LC-ωPBE gives threefold-coordinated C with one dangling bond and three C neighbours, near the SiO₂/diamond(111) interface (0.7 Å into the diamond from interface 2, total charge 0, reaction: C• + H2 → C-H + H) (remark: one path at one site in one model; not checked against measurements) a relative energy of the initial state (zero: separated neutral dangling bond and H₂ gas molecule) of 0.18 eV, a transition-state energy, ETS, with the bare neutral dangling bond and H₂ in the gas phase as the energy zero of 0.73 eV, an EFS relative to neutral DB + H₂(g) of 0.04 eV and an asymptotic reaction energy (separated reactants to separated products) of -0.07 eV. hybrid DFT (HSE06) predicts that a Si dangling bond (backed by three N) near the interface of Si3N4 on GaN(1-100) (4.5 Å into the amorphous Si3N4 from interface 1, total charge 0, reaction: Si• + H2 → Si-H + H) (remark: one path at one site in one model; the released atom ends up bonded, not free; not checked against measurements) has a relative energy of the initial state (zero: separated neutral dangling bond and H₂ gas molecule) of 0.57 eV and a transition-state energy, ETS, with the bare neutral dangling bond and H₂ in the gas phase as the energy zero of 1.07 eV.